First-principles data

Q: What does DFT (r2SCAN) give for a Ga atom (bonded to 4 O; 3.95 Å from the defect) at interstitial H (charge -1; as a hydroxyl; nearest metals Zn at 2.5 Å, In at 2.7 Å, Ga at 2.9 Å, In at 3.0 Å and In at 3.0 Å) in amorphous InGaZnO₄ generated with a cooling rate of 270 K/ps (remark: such values missed their lab check; a learned potential made the glass; it may ionize in a larger cell; metals trap two of the electrons, and in HSE06 such forms are almost never as stable as charge +1)?
A: The quadrupole coupling C_Q of ⁷¹Ga is 16.5 MHz and the field-gradient asymmetry η is 0.36.